We ran r2SCAN+rVV10//rev-vdW-DF2 on HCl adsorbed on Ru/Si-terminated CsCl-type RuSi(110) (remark: the same calculation in rev-vdW-DF2 missed its lab check on binding energies) and found that its harmonic free energy of adsorption at 10 Pa (200 °C) is 0.66 eV, its harmonic free energy of adsorption at 10 Pa (300 °C) is 0.85 eV and its harmonic free energy of adsorption at 10 Pa (400 °C) is 1.05 eV.
We ran transition-state theory on r2SCAN+rVV10 on (1-ethyl-1,4-cyclohexadiene)(ethylbenzene)ruthenium adsorbed on a full inhibitor layer of 3-hexyne (bound by hexyne → C6H9* + ½ H2; 3.2 per nm²), less one molecule per cell, on clean ruthenium (0001) surface (1.57 nm² of surface per supercell) (remark: not checked against measurements; with estimated vibrations) and found that its log10 of the rate constant of molecular desorption in s⁻¹ (150 °C) is 12.2.
When an O atom (bonded to 2 In and 1 Ga; 3.56 Å from the defect) at interstitial H (charge -1; as H on metal; nearest metals Zn at 1.6 Å, In at 1.8 Å, Ga at 2.5 Å, Zn at 3.0 Å and In at 3.2 Å) in amorphous InGaZnO4 (cooled at 270 K/ps) is calculated with HSE06 on r2SCAN geometries (remark: such values missed their lab check; a learned potential made the glass; usually not the lowest form at this charge), the quadrupole coupling C_Q of ¹⁷O is 4.31 MHz.
We ran r2SCAN on r2SCAN+rVV10 geometries on reacted Cl2 (split into CH3Cl (with CH3 from the slab, with no bond to the surface) and Cl (on Si)) on α-cristobalite-type SiO2(101) with 4.9 CH3/nm² attached to surface silicon atoms (coverage 0.61 × 10¹⁴ cm⁻²) (remark: other products may be lower) and found that its shift of the vacuum level by the adsorbate (relative to the adsorbate-free surface) is 0.33 eV.
We ran r²SCAN on an O atom (bonded to 1 In and 3 Zn; 1.97 Å from the defect) at interstitial H (charge -1; as a hydroxyl; nearest metals Ga at 2.3 Å, In at 2.4 Å, Zn at 2.7 Å, In at 2.7 Å and Zn at 2.8 Å) in a-In–Ga–Zn–O with cation ratio In:Ga:Zn = 2:1:2 (remark: not checked against measurements; a learned potential made the glass; it may ionize in a larger cell; metals trap two of the electrons, and in HSE06 such forms are almost never as stable as charge +1; without the cell's charged background, about 0.2 eV higher per unit of positive charge; with the core hole its sign may differ) and found that its initial-state O 1s binding-energy shift (relative to its element's mean in the defect-free film) is -0.34 eV and its initial-state O 1s binding-energy shift (relative to the same atom without the defect) is 0.08 eV.
When the initial uptake of (2,4-dimethylpentadienyl)(ethylcyclopentadienyl)ruthenium after the inhibitor acetic acid (100 Pa; a layer with a one-molecule gap in each cell wherever it stays) on clean TiN(100) slab versus an a-Si3N4 slab with mixed termination (4.3 NH2 + 4.3 NH per nm²) (precursor supplied at 10 Pa) is calculated with transition-state theory on optB88-vdW//r2SCAN+rVV10 (no better than guessing on published processes) (remark: r2SCAN+rVV10 missed its lab check on sticking probabilities; first steps on ideal surfaces, not a film's selectivity; one patch of a glass that a learned potential made; the slab has a lower form; this approach missed its lab check on selectivity; uptake on Si3N4 is rough; uptake on TiN(100) is rough), the log10 of the uptake rate on TiN(100) over that on Si3N4 (250 °C) is -0.3 and the log10 of the uptake rate on TiN(100) over that on Si3N4 (350 °C) is -0.2.
When OH adsorbed on Ni-terminated δ-Ni2Si(100) (axes b < a < c) (slab area 1.05 × 10⁻¹⁴ cm² per cell) is calculated with r2SCAN+rVV10//rev-vdW-DF2 (remark: not checked against measurements; the surface itself rearranges; at best metastable in rev-vdW-DF2), the mean formation energy per adsorbate (12.4 per nm², against H2O(g) and H2(g)) is -0.44 eV.
When tetragonal P42/nmc Hf0.5Zr0.5O2 co-doped with Al on 3.12% of cation sites and F on 1.56% of anion sites (unstressed, disorder represented by a single Zr16Hf15AlO63F quasirandom cell) is calculated with r²SCAN (remark: the same calculation in r2SCAN+rVV10 missed its lab check; the tetragonal cell is distorted, and is tetragonal only on average; functionals disagree widely), the mean static permittivity (at fixed strain) is 34.3, the lowest principal static permittivity (at fixed strain) is 18.4, the middle principal static permittivity (at fixed strain) is 41.3 and the highest principal static permittivity (at fixed strain) is 43.2.
When a 4-atom Co cluster on bare β-Mo2N(001) (lowest form found, unreacted with the surface) is calculated with GGA-PBEsol (remark: the same calculation in r2SCAN+rVV10 missed its lab check; rests on an intact structure that is metastable against reacting with the surface), the binding energy per atom against isolated adatoms (positive if bound) is 0.25 eV, the energy to detach one atom as an isolated adatom is 0.36 eV, the energy per atom relative to the bulk metal is 0.85 eV, the binding energy per atom against free atoms (positive if bound) is 4.97 eV and the energy to split into adsorbed clusters of 2 and 2 atoms is 0.89 eV.
We ran r²SCAN on S on O's site in monoclinic HfO2 (space group P21/c) (on the O site with 3 Hf neighbours at a mean 2.08 Å, net spin 1 μB at charge +5 and 0 μB at charge +4) (remark: it has rearranged away from the named sites; one charge is never the lowest (negative U); the same atoms are lower as another defect; an unsure charge correction; one charge would lose its carrier to a band; such energies were too low in their lab check) and found that its vertical emission energy if radiative (electron capture at charge +5) is 3.70 eV.
When C15 LuNi2 (r2SCAN lattice parameters and atomic positions) is calculated with r2SCAN + SOC, the mean Fermi velocity is 3.47 ×10⁵ m/s.
We ran ωB97M-V/C-PCM//B3LYP-D4 on the aqueous cleavage of the Si-O bond of Si(CH2NH2)(OH)2-OSiH3 (a cluster model of a low-k film or a silane's monolayer) by F⁻ (explicit solvation by 3 further H2O, 1 mol dm⁻³ etchant, by an associative mechanism) (remark: this method missed its lab check) and found that its Gibbs energy of the reactant complex relative to the separated reactants (25 °C) is -24.8 kJ/mol, its Gibbs energy of the first transition state relative to the separated reactants (Si-F forms, 25 °C) is -4.7 kJ/mol, its Gibbs energy of the intermediate relative to the separated reactants (adduct, 25 °C) is -17.5 kJ/mol, its Gibbs energy of the second transition state relative to the separated reactants (Si-O breaks, 25 °C) is 14.3 kJ/mol and its Gibbs energy of the product complex relative to the separated reactants (25 °C) is -11.3 kJ/mol.
When Sn in place of one Ir atom 2.2 Å below the stepped Ir(211) surface is calculated with rev-vdW-DF2, the height of Sn above the clean surface's top atoms is -2.24 Å, the displacement of Sn from the lattice site is 0.01 Å, the distance from Sn to the nearest Ir is 2.68 Å, the Bader charge of Sn is 1.10 e and the largest displacement of a host atom is 0.08 Å.
When an isolated AlN(11-20) slab of 5 cation planes built from the P6_3mc wurtzite phase (without adsorbed species) is calculated with r2SCAN+rVV10 (remark: not checked against measurements; the k-mesh can miss a band edge), the electron affinity (from the bulk band edge, mean of both faces) is 1.45 eV.
We ran r2SCAN ΔSCF on a Zn atom (neighbours O at 1.90, 1.97 and 2.02 Å; H at 1.72 Å; nearest metal Zn at 2.75 Å; 1.72 Å from the defect) at an O vacancy holding one H (charge -1; as H on metal; the missing O was bonded to 1 In and 2 Zn; nearest metals Zn at 1.8 Å, Zn at 2.0 Å, In at 2.2 Å, In at 3.2 Å and Zn at 3.3 Å) in amorphous indium-zinc oxide (1:2 In:Zn) (remark: not checked against measurements; a learned potential made the glass; it may ionize in a larger cell; metals trap two of the electrons, and in HSE06 such forms are almost never as stable as charge +1; without the cell's charged background, about 0.2 eV higher per unit of positive charge) and found that its core-level Zn 2p binding-energy shift (relative to its element's mean in the defect-free film) is 0.25 eV.
When the reaction N-H* + MoO2(acac)2 → N-MoO2(acac)* + Hacac (MoO2(acac)2 = bis(acetylacetonato)dioxomolybdenum) on amorphous Si3N4 with 4.3×10¹⁴ cm⁻² NH2 and 4.3×10¹⁴ cm⁻² NH (2.33 nm² of surface per supercell) is calculated with r2SCAN+rVV10 (remark: not checked against measurements; its edge-sharing tetrahedra may be unusually reactive; one patch of a glass that a learned potential made; the slab has a lower form), the reaction energy (from the separated reactants to the adsorbed products) is -0.83 eV, the reaction energy (from the separated reactants to the separated products) is -0.03 eV and the desorption energy of the gaseous product is 0.81 eV.
We ran r²SCAN on a Ga atom (bonded to 5 O; to 6 O without the defect; 2.28 Å from the defect) at an O vacancy holding one H (charge +1; as H on metal; the missing O was bonded to 3 Ga; nearest metals Ga at 1.8 Å, Ga at 2.2 Å, Ga at 2.3 Å, Ga at 2.8 Å and Ga at 3.4 Å) in amorphous In-Ga oxide (In:Ga = 1:5) (remark: not checked against measurements; a learned potential made the glass; without the cell's charged background, about 0.2 eV higher per unit of positive charge; with the core hole its sign may differ) and found that its initial-state Ga 1s binding-energy shift (relative to its element's mean in the defect-free film) is -0.05 eV and its initial-state Ga 1s binding-energy shift (relative to the same atom without the defect) is 0.35 eV.
We ran r2SCAN+rVV10 on antipolar orthorhombic (Pbca) ZrO2 doped with 6.25 cat.% Y, charge-compensated by oxygen vacancies on 1.56% of the O sites (epitaxial constraint: polar phase (001), biaxial strain 0%, orientation of lowest energy for this phase, 1 SQS, Zr30Y2O63) (remark: not checked against measurements) and found that its energy relative to the polar Pca21 film is -7.2 meV per formula unit.
We ran PW6B95-D3(BJ)//ωB97X-D3(BJ) on the reactant complex of the gas-phase reaction Al(CH3CH(CH3)O)(CH3)2 + HOSiH2OSiH2OH → Al(OSiH2OSiH2OH)(CH3)2 + CH3CH(CH3)OH (singlet; second reactant: a molecular model of a pair of neighbouring silanols; surface modeled: silica) (remark: not checked against measurements) and found that its enthalpy at 298 K relative to the separated reactants is -112.0 kJ/mol.
We ran rev-vdW-DF2//r2SCAN+rVV10 on the reaction 1/2 N2(g) → N(surface) on N/Cu(100) with 3.9 N atoms nm⁻² adsorbed on the originally clean surface (periodic surface cell, 1.01 nm² in area) (remark: r2SCAN+rVV10 missed its lab check) and found that its mean reaction energy (from zero up to this coverage) is 0.34 eV and its mean reaction energy (from 1.0 per nm² up to this coverage) is 0.29 eV.
When the sixth transition state in the aqueous cleavage of the Si-N bond of Si(NH2)2(OH)-N(SiH3)2 (a cluster model of silicon nitride) by water (helped by H3PO4) (3 further explicit waters, etchant at 1 mol/L, associative path; at this point: Si-O forms) is calculated with ωB97M-V/SMD//B3LYP-D4, the Si-N Wiberg bond order (bond to the leaving group) is 0.67, the intrinsic atomic orbital charge on the central Si is 1.77 e, the intrinsic atomic orbital charge on the leaving N is -1.33 e and the Si-O Wiberg bond order (forming bond) is 0.16.
When RhAl (rhodium aluminide) (space group Pm-3m) is calculated with PBEsol + non-self-consistent spin-orbit coupling on rescaled r2SCAN geometries (remark: not checked against measurements), the bulk ballistic conductance per area at 300 K (along [001]) is 0.478 ×10¹⁵ S/m².
When an O atom (bonded to 1 In and 3 Zn; 2.95 Å from the defect) at an O vacancy (charge 0; the missing O was bonded to 4 Zn; nearest metals Zn at 1.7 Å, Zn at 1.9 Å, Zn at 1.9 Å, Zn at 3.0 Å and In at 3.4 Å) in a-In–Ga–Zn–O with cation ratio In:Ga:Zn = 1:1:4 is calculated with HSE06 on r2SCAN geometries (remark: such values missed their lab check; a learned potential made the glass), the quadrupole coupling C_Q of ¹⁷O is 1.63 MHz.
We ran ωB97M-V//PBE0-D3(BJ) on the gas-phase reaction Ti(OMe)4 + NH3 → Ti(NH2)(OMe)3 + MeOH (remark: not checked against measurements; the saddle lies below the separated products; the barrier from the reactants' complex may be much higher) and found that its activation enthalpy at 298 K (one step, from separated reactants) is 51.1 kJ/mol, its Gibbs energy of activation at 298 K and 1 bar (one step, from separated reactants) is 101 kJ/mol, its Gibbs energy of activation at 500 K and 1 bar (one step, from separated reactants) is 132 kJ/mol and its Gibbs energy of activation at 700 K and 1 bar (one step, from separated reactants) is 162 kJ/mol.